Simulation summary

Sr₃TiGe₂O₉ (P-3m1), at 300 K; r²SCAN; phononic part of the thermal conductivity: 8.4 W/m-K; lattice thermal conductivity κl in the absence of isotopic disorder: 8.4 W/m-K; κ_lat (grain size 100 nm): 6.5 W/m-K; lattice thermal diffusivity (D_lat): 2.9 mm²/s; volumetric heat capacity at constant volume: 2.89 MJ/(m³ K); anharmonic phonon linewidth as a percentage of phonon frequency (weighted by heat capacity): 2.5
AgAlO₂ (P6₃/mmc), holes in the valence band; PBEsol on HSE06 bands; phonon cutoff energy: 97 meV
La3Ga5TaO14 (P321); r²SCAN (remark: has imaginary modes; without LO-TO splitting); top zone-centre optical mode: 729 1/cm
Ca₃Al₂O₆ (I4/mmm), at 300 K; r²SCAN; upper cut-off frequency enclosing 50% of the integrated spectral thermal conductivity κ(ω) for 100 nm grains: 196 1/cm; upper cut-off frequency enclosing 90% of the integrated spectral thermal conductivity κ(ω) for 100 nm grains: 491 1/cm